DFT results

r²SCAN+rVV10 predicts that orthorhombic Ag2Sb3Sr3 [Cmcm] has a calculated energy band gap of 0.00 eV. DFT-HSE06 predicts that YCuO3 [Pnma] has a calculated energy band gap of 1.65 eV. r²SCAN+rVV10 gives tetragonal InLa5Se4 [I4/m] a calculated energy band gap of 0.00 eV. DFT-HSE06 predicts that ScWF6 [R-3] has a calculated energy band gap of 3.79 eV. GW (G₀W₀@HSE06) predicts that monoclinic ordered CdSnSb1.5As0.5 [C2] has a calculated energy band gap of 0.12 eV. DFT-HSE06 predicts that monoclinic C6H18I6N2Pb [P21/c] has a calculated energy band gap of 2.87 eV. DFT-HSE06 gives triclinic Ca2FeO6W [P1] a calculated energy band gap of 2.16 eV. DFT-HSE06 gives orthorhombic Br8FeLi5 [Cmmm] a calculated energy band gap of 2.64 eV.